Compound; Space group; Method; Result
F6 Li2 V1; P4₂/mnm; DFT-HSE06; theoretical band gap 3.45 eV
(101) Nb1 Sc1 Si1 surface; Pnma; DFT-r2SCAN; work function 3.66 eV
(10-17) Ho2 Ru1 Zn3 surface; R-3m; DFT-r2SCAN; work function 3.31 eV
C3 Hf2 Nb1; Immm; DFT-r2SCAN; bulk modulus 269 GPa
(101) Hf2 N1 surface; Pnnm; DFT-r2SCAN; surface energy 2.42 J/m²
Cd2 Hg1 S1 Se2; Cmc2₁; AMSET without the carriers' screening of phonons (r²SCAN's bands fitted to HSE06's, with spin-orbit coupling); "share of polar phonons in the pure crystal's scattering of holes at 600 K 94 %; ratio of the best axis's peak power factor with holes at 600 K by AMSET to the worst axis's at that doping 1.0; peak power factor with holes at 600 K by AMSET along the best axis 9.4 μW/(cm K²); conductivity with 10¹⁹ holes per cm³ at 600 K by AMSET 11 S/cm; mobility with 10¹⁹ holes per cm³ at 600 K by AMSET 7 cm²/(V s)"
Ag2InGaS4; I-4; Boltzmann equation in the hybrid HSE06; "ratio of the best direction's lattice thermal conductivity to the worst's at 300 K by the Boltzmann equation in HSE06 1.08; lattice thermal conductivity in its worst direction at 300 K by the Boltzmann equation in HSE06 1.31 W/(m K); mean width of the phonons, as a share of their frequency, in HSE06 at 300 K 3.3 %; mean lattice thermal conductivity at 300 K by the Boltzmann equation in HSE06 1.39 W/(m K)"
Be1 Ge1 Te4 Tl2; I-42m; HSE06 with spin-orbit coupling where it matters, over all directions; mean electron effective mass 0.72 electron masses